crystal, space group, system, functional, remark, ∫(ρ↑ − ρ↓) dV over the atom's Voronoi cell [electrons]
4H-SiC, P63mc, "B on C's site next to B on C's site, 4H polytype, charge -1, spin 1/2, on the quasi-cubic site of C and the quasi-cubic site of C, about Cs symmetry, nucleus: C with 4 Si at 1.84 to 1.89 Å, 3.1 Å from the atom with the most spin", r2SCAN on HSE06 geometries, -, 0.020
c-Si, -, "Re_i, charge 0, spin 1/2, about D2 symmetry, nucleus: Si with 4 Si at 2.35 to 2.39 Å and 1 Re at 2.72 Å, 2.72 Å from the atom with the most spin, mean of 2 alike, the lower in isotropic coupling's size of 2 such", r2SCAN on HSE06 geometries, sensitive to the k-mesh, 0.004